{"formula": "GdPd3", "sg": "Pm-3m, cubic", "xc": "DFT-r2SCAN", "interband imaginary permittivity ε″ at 0.5 eV": 3.6, "interband imaginary permittivity ε″ at 0.75 eV": 0.67, "interband imaginary permittivity ε″ at 1 eV": 0.37, "interband imaginary permittivity ε″ at 1.25 eV": 3.3, "interband imaginary permittivity ε″ at 1.5 eV": 14, "interband imaginary permittivity ε″ at 2 eV": 10}
{"formula": "Ti3NbV8", "sg": "R3m, rhombohedral", "xc": "DFT-r2SCAN", "net magnetic moment μ [Bohr magnetons per atom]": 0.27}
{"formula": "Sc4CuS2", "sg": "Cmcm", "xc": "DFT-r2SCAN", "average net Bader charge per Sc atom [e]": 1.41, "average net Bader charge per Cu atom [e]": -2.25, "average net Bader charge per S atom [e]": -1.70}
{"formula": "SrScS2F", "sg": "P4/mmm, tetragonal", "xc": "DFT-HSE06", "calculated lowest direct bandgap [eV]": 2.74, "calculated Eg^SOC [eV]": 2.21}
{"formula": "ZnSnVF6", "sg": "P-31c, trigonal", "xc": "r²SCAN+U", "n-type DOS effective mass [m0]": 0.40, "CB effective density of states at 300 K [cm^-3]": 6.4e+18, "CB1–CB2 separation within the CBM spin channel [eV]": 1.23, "exchange splitting between the conduction band minima of the two spin channels [eV]": 0.11, "effective mass of holes [m0]": 24, "density-of-states mass md* for holes [m0]": 11}
{"formula": "Y3Ru", "sg": "Cmcm, orthorhombic", "xc": "DFT-r2SCAN", "average imaginary part of the interband relative permittivity (800–2500 nm)": 36}
{"formula": "Hf2CoCuGe2", "sg": "P3m1, trigonal", "xc": "DFT-r2SCAN", "threshold photon energy ħω_ib for interband absorption [eV]": 0.57, "solar energy absorption of an opaque layer [%]": 49, "visible light transmittance of a 10 nm film [%]": 19, "energy width ΔE of the hyperbolic window [eV]": 0.00, "average imaginary part of the interband relative permittivity (800–2500 nm)": 18}
{"formula": "AgPd2O3", "sg": "P-3m1, trigonal", "xc": "DFT-r2SCAN", "E_hull [meV per atom]": 54, "E_coh [eV per atom]": 3.70, "density ρ [g cm⁻³]": 7.66}